Computed values

| Formula | Space group | System | Method | Remark | Result |
|---|---|---|---|---|---|
| 4H-SiC | - | oxygen–vacancy complex (O(C)–V(C)), C(h) and C(k) sites, total magnetization 0 μ_B (q = +2) and 1 μ_B (q = +1) | r2SCAN + one-dimensional multiphonon theory with HSE06 coupling | such values missed their lab check badly, and real capture can be far faster | direct multiphonon hole capture cross-section at 300 K, charge state +1 8.4e-18 cm² |
| diamond cubic Si | Fd-3m | C on Si's site next to interstitial Fe, net spin 3 μB at charge +1 and 2 μB at charge 0, in a metastable form at charge +1 | HISS + one-dimensional multiphonon theory with HSE06 coupling | the pair isn't bound at some charges; other routes probably dominate; such values missed their lab check badly, and real capture can be far faster | direct multiphonon electron capture cross-section at 300 K, charge state +1 1e-14 cm² |